At the r2SCAN level, an In atom (bonded to 5 O and 1 H; to 6 O without the defect; 2.05 Å from the defect) at an O vacancy holding one H (charge -1; as H on metal; the missing O was bonded to 4 In; nearest metals In at 2.1 Å, In at 2.3 Å, In at 2.3 Å, In at 2.6 Å and Ga at 3.1 Å) in amorphous indium-gallium oxide (1:1 In:Ga) (remark: not checked against measurements; a learned potential made the glass; it may ionize in a larger cell; metals trap two of the electrons, and in HSE06 such forms are almost never as stable as charge +1; without the cell's charged background, about 0.2 eV higher per unit of positive charge; with the core hole its sign may differ) shows an initial-state In 1s binding-energy shift (relative to its element's mean in the defect-free film) of -0.02 eV and an initial-state In 1s binding-energy shift (relative to the same atom without the defect) of 0.17 eV. At the DD-PBE0 on HSE06 geometries level, Cr on Ga's site in β-Ga2O3 (C2/m) (charge +2, spin 1/2, on the Ga site with 4 O at a mean 1.84 Å, about Cs symmetry, nucleus: O with 1 Cr at 1.71 Å and 2 Ga at 1.92 to 2.13 Å, 1.71 Å from the atom with the most spin, mean of 2 alike) (remark: the sign means little, as η is near 1) shows a quadrupole coupling eQVzz/h of ¹⁷O of 3.08 MHz. At the r2SCAN level, an O atom (bonded to 1 In, 1 Ga and 1 Zn; 2.77 Å from the defect) at an O vacancy (charge 0; the missing O was bonded to 1 In, 1 Ga and 2 Zn; nearest metals Ga at 1.7 Å, In at 1.8 Å, Zn at 2.5 Å, Zn at 2.6 Å and Ga at 3.4 Å) in a-InGaZnO$_{4}$ (cooling rate 270 K/ps) (remark: not checked against measurements; a learned potential made the glass; with the core hole its sign may differ) shows an initial-state O 1s binding-energy shift (relative to its element's mean in the defect-free film) of 0.01 eV and an initial-state O 1s binding-energy shift (relative to the same atom without the defect) of -0.04 eV. At the ωB97M-V//r2SCAN+rVV10 level, an inhibitor layer of pyridine (bound by pyridine + H* → C5H6N*) on a-WO$_{3}$ with 4.1 OH/nm² (W native oxide model) (1.46 nm² cell) (remark: r2SCAN+rVV10 missed its lab check on layers' densities and losses; one more molecule would fit; one patch of a glass that a learned potential made; this layer may not form) shows a reaction energy per added molecule (from 0.7 to 1.4 per nm²) of -0.97 eV and a reaction energy per added molecule (from 1.4 to 2 per nm²) of -0.97 eV. According to HSE06, substitutional sulfur in diamond cubic Si (Fd-3m) (remark: unreliable, as a larger cell changes the relaxation energy greatly) has a mean phonon energy (electron capture at charge +2) of 41 meV. According to LDA, HfO$_{2}$ (polar orthorhombic, No. 29) doped with La and Nb on 3.12% and 3.12% of the cation sites respectively (stress-free, one quasi-random Hf30LaNbO64 cell, single domain, axis 1 the long one and 3 along the polarization as counted from fluorite) (remark: not checked against measurements) has an elastic constant C11 of 409 GPa, an elastic constant C22 of 409 GPa, an elastic constant C33 of 385 GPa, an elastic constant C23 of 140 GPa, an elastic constant C13 of 130 GPa and an elastic constant C12 of 168 GPa. According to HSE06, interstitial O in amorphous In-Ga-Zn oxide (In:Ga:Zn = 1:4:1) (at a site where it rests at charge 0 as a peroxide ion, with O bonded to Ga at 1.85 Å, and O bonded to Ga at 1.87 Å, Ga at 2.26 Å, Fermi level at the conduction band minimum, against ½O2) (remark: a learned potential made the glass; not checked against measurements, and a related check on crystals missed; a single hole may be bound too weakly; one site in one model; includes a lasting rearrangement of the glass; a lower form of another sort isn't counted) has a formation energy (charge -1) of 0.15 eV. At the r2SCAN level, an O atom (bonded to 2 In and 2 Zn at 2.05 to 2.15 Å) in In-Ga-Zn oxide (amorphous, 4:1:1 metal atomic ratio) (defect-free, quenched sample 2) (remark: such values missed their lab check; a learned potential made the glass) shows a quadrupole coupling C_Q of ¹⁷O of -1.28 MHz and a field-gradient asymmetry η of 0.59. According to ωB97X-D3(BJ), the transition state of the gas-phase ligand exchange Ru(EtCp)2 + Al(CH3)3 → Ru(EtCp)(CH3) + Al(EtCp)(CH3)2 (singlet path, step 2 of 2) has a Ru-C distance (bond that the reaction breaks) of 2.26 Å, a Ru-C Mayer bond order (bond that the reaction breaks) of 0.62, a Al-C distance (bond that the reaction breaks) of 3.31 Å, a Al-C Mayer bond order (bond that the reaction breaks) of 0.04, a Ru-C distance (bond that the reaction forms) of 2.06 Å and a Ru-C Mayer bond order (bond that the reaction forms) of 1.02. According to scalar-relativistic r2SCAN, a free pair of neutral oxygen and vanadium atoms (lowest electronic state found, spin-unrestricted) has a net number of unpaired spins (0.9 Å apart) of 3, a net number of unpaired spins (1 Å apart) of 3, a net number of unpaired spins (1.1 Å apart) of 3, a net number of unpaired spins (1.2 Å apart) of 3, a net number of unpaired spins (1.3 Å apart) of 3 and a net number of unpaired spins (1.4 Å apart) of 3. According to r2SCAN-D4/SMD//B3LYP-D4, the process H$_{2}$O + GeH(OH)(SiH$_{3}$)$_{2}$ → GeH(OH)$_{2}$(SiH$_{3}$) + SiH$_{4}$ in the aqueous phase (undissociated molecules at 1 mol/L in pure water, no explicit solvent) (remark: checked against only a few measurements) has a Gibbs energy of reaction at 25 °C of -27.5 kJ/mol. According to transition-state theory on ωB97M-V//r2SCAN+rVV10, the reaction [CH3O3S]* + HfCl4 → Cl* + [CH3O3S]HfCl3 at a full inhibitor layer of methanesulfonic acid (bound by MeSO3H + OH* → CH3SO3* + H2O; 3.4 per nm²), less one molecule per cell, on OH-terminated amorphous SiO$_{2}$ (4.1 OH nm⁻²) (1.45 nm² cell, gas at 10 Pa) (remark: not checked against measurements; an unconfirmed saddle; one patch of a glass that a learned potential made; the slab has a lower form; with estimated vibrations) has a log10 of the rate constant of the reaction from the adsorbed state in s⁻¹ (250 °C) of 2.2. At the r2SCAN+rVV10 level, a slab model of the orthorhombic Pca21 ZrO$_{2}$ (100) surface (free-standing, 6 cation layers) (polar axis c, with 2 H2O taken up on each face per 26 Å² cell) (remark: not checked against measurements; sensitive to the arrangement of H) shows a magnitude of the difference between its faces' vacuum levels of 0.00 eV and a change in ionisation energy from the bare film (from the bulk band edge, mean of both faces) of -1.49 eV. At the r2SCAN level, an extra Mo atom in amorphous Nb2O5 (charge +6, mean over cells) (remark: a learned potential made the glass) shows a Bader charge of Mo (at the start of migration) of 2.81 e, a net spin moment (at the start of migration) of 0 μB, a distance from Mo to its nearest atom (at the start of migration) of 1.69 Å and a strain energy of the glass (at the start of migration) of 13.53 eV. At the LAK on r2SCAN geometries level, GaAs (F-43m) with C on 3.12% of the As sites (6.9×10²⁰ cm⁻³) (periodic array of neutral dopants, at the undoped r2SCAN lattice, no spin-orbit coupling) (remark: not checked against measurements) shows a Fermi level below the valence band edge (undoped host with as many holes in rigid bands) of 0.222 eV and a density of states at the Fermi level (undoped host with as many holes in rigid bands) of 4.9e+21 per eV per cm³. According to ωB97M-V/SMD//B3LYP-D4, Si(OH)$_{3}$-CH$_{2}$OH in water (before any attack on the bond shown by the dash) has a Si-C Wiberg bond order (bond to the leaving group) of 0.75, an intrinsic atomic orbital charge on the central Si of 1.87 e, an intrinsic atomic orbital charge on the leaving C of -0.49 e, a HOMO energy of -10.588 eV and a LUMO energy (may be a diffuse state) of 0.707 eV. According to LAK + Boltzmann transport with a constant mean free path, A15 Nb$_{3}$Os (r2SCAN structure) (remark: the same calculation in r2SCAN missed its lab check) has an ordinary weak-field Hall coefficient at 295 K (negative if electron-like) of 0.353 ×10⁻¹⁰ m³/C. According to HSE06 on r2SCAN geometries, an O atom (bonded to 3 In; 3.61 Å from the defect) at interstitial H (charge -1; as H on metal; nearest metals Zn at 1.8 Å, In at 1.9 Å, Ga at 2.9 Å, Zn at 3.1 Å and In at 3.1 Å) in In-Ga-Zn oxide (amorphous, 3:2:1 metal atomic ratio) (remark: such values missed their lab check; a learned potential made the glass; usually not the lowest form at this charge) has a quadrupole coupling C_Q of ¹⁷O of 5.84 MHz. According to HSE06 ΔSCF on r2SCAN geometries, substitutional silver on the aluminum site in wurtzite AlN (P6$_{3}$mc) (charge -2, atom: N with 3 Al at 1.80 to 1.81 Å and 1 Ag at 2.24 Å, 2.2 Å from the defect) (remark: such values missed their lab check) has a core-level N 1s binding-energy shift (relative to the perfect crystal) of -2.06 eV. According to ωB97M-V//ωB97X-D3(BJ), the gas-phase dissociation CrOF⁺ → CrO + F⁺ (remark: not checked against measurements) has a dissociation energy at 0 K of 13.63 eV. According to PBEsol ΔSCF on r2SCAN+rVV10 geometries, a surface Ti atom (bonded to 5 N, and to 2 C of the adsorbate; 0.1 Å below the adsorbate-free surface's top heavy atom) beside intact adsorbed C2H4 on bare TiN(100) (coverage 0.86 per nm²) (remark: its lab check passed, but had no case like this; its calibration, in a metal, may not carry over) has a core-level Ti 2p3/2 binding energy (from the Fermi level, calibrated to one measured line) of 454.81 eV. At the r2SCAN with HSE06 band edges + a polaron self-interaction correction level, substitutional chlorine on the oxygen site in B-Nb$_{2}$O$_{5}$ (C2/c) (on the 8f site with 2 Nb neighbours at a mean 1.94 Å) (remark: the host's gap is unsure; this method missed its lab check) shows a transition level above valence band (+1/0) of 3.50 eV and a transition level below conduction band (+1/0) of 0.56 eV. According to HSE06, substitutional phosphorus on the aluminum site in α-Al$_{2}$O$_{3}$ (R-3c) (in its lowest form at each charge) (remark: not checked against measurements) has a lowest principal value of the elastic dipole (positive if it expands the crystal) (charge +2, Fermi level at the valence band top) of -9.5 eV, a middle principal value of the elastic dipole (positive if it expands the crystal) (charge +2, Fermi level at the valence band top) of -9.5 eV and a highest principal value of the elastic dipole (positive if it expands the crystal) (charge +2, Fermi level at the valence band top) of 8.0 eV. At the LC-ωPBE level, a C dangling bond bonded to three Si atoms near the interface between nitrided SiO$_{2}$ and the polar faces of 4H-SiC (0.9 Å into the 4H-SiC from interface 2, the C face, (000-1), of 4H-SiC against nitrided SiO2, total charge 0, reaction: C• + H2 → C-H + H) (remark: one path at one site in one model; the same calculation in HSE06 missed its lab check) shows an energy of the initial state relative to the neutral dangling bond alone and H2 in the gas of 0.64 eV, an energy of the transition state relative to the neutral dangling bond alone and H2 in the gas of 0.87 eV, an energy of the final state relative to the neutral dangling bond alone and H2 in the gas of 0.62 eV and a reaction energy from separated reactants to separated products of 0.13 eV. According to HSE06 on r2SCAN+rVV10 geometries, HfO$_{2}$, tetragonal, S.G. P42/nmc, 6.25% of cation sites occupied by Ce (clamped to the polar phase's (111) plane at 0% biaxial strain, in its own lowest orientation, one quasi-random Hf30Ce2O64 cell) (remark: the same calculation in r2SCAN+rVV10 missed its lab check) has an energy relative to the polar Pca21 film of 64.9 meV per formula unit. At the PBE0-D4//rev-vdW-DF2 level, gaseous ZrC10H27N3Si in the saturated vapor over solid Zr2(C6H15NSi)2(NMe2)4 (C6H15NSi has SMILES CC(C)(C)[Si](C)(C)[N-2]) (molecular crystal, space group P21/c, 2 formula units per primitive cell) (remark: the same calculation in rev-vdW-DF2 missed its lab check on differences between like compounds; melting and decomposition are ignored; this method overstates metal-organics' vapor pressures, on average over tenfold; a very soft mode may overstate the entropy and pressure) shows a mole fraction (at the temperature where the vapor pressure is 1 Torr) of 1.3e-29. At the vdW-DF2 level, ZrCl$_{4}$ on clean Pt(111) (coverage 0.94 per nm², intact) shows a shortest bond from adsorbate Zr to surface Pt of 2.77 Å. At the optB88-vdW//rev-vdW-DF2 level, RuO$_{2}$* → RuO* + O* on Ru(0001) precovered with 5.9 I/nm² (1.02 nm² cell) (remark: the same calculation in rev-vdW-DF2 missed its lab check on clean surfaces' barriers; the barrier may be too high, as the path starts above the reactants' lowest state) shows an activation barrier from the adsorbed reactant of 0.32 eV, a reverse activation barrier from the separately adsorbed products of 0.88 eV and an energy of the transition state less that on the clean surface, both relative to the gas of 1.10 eV. At the r2SCAN + SOC + Boltzmann transport with a constant mean free path level, Sc2Pd (Fd-3m) (r2SCAN structure) (remark: the same calculation in r2SCAN missed its lab check; it has a gap, or nearly one, in some functional, so may be no metal) shows an apparent carrier density from the size of the mean Hall coefficient at 295 K of 0.700 ×10²² cm⁻³ and a Hall mobility at 295 K per nm of mean free path of 1.43 cm²/(V s). According to r2SCAN+rVV10 on rescaled rev-vdW-DF2 geometries, a substitutional W impurity at a lattice site 4.4 Å beneath the (110) surface of Mo (remark: the same calculation in rev-vdW-DF2 missed its lab check on pure metals) has a substitution energy (W taken from solid W, Mo returned to solid Mo) of 0.01 eV. At the r2SCAN level, Mg_i in amorphous Ta$_{50}$Si$_{20}$N$_{30}$ (relaxed from the largest voids, mean over sites) (remark: this method missed its lab check; a learned potential made the glass; other atoms move most in some hops; single hops understate the barrier to diffusion) shows a barrier of the easiest single hop of 1.44 eV and a solution energy at the easiest hop's saddle (against bulk Mg) of 2.24 eV. At the PBEsol level, GaN (wurtzite) ((0001) film at -2% biaxial strain, lowest unconstrained path found for polarization reversal in 48 formula units) (remark: not checked against measurements) shows a switching barrier of 132.8 meV per formula unit.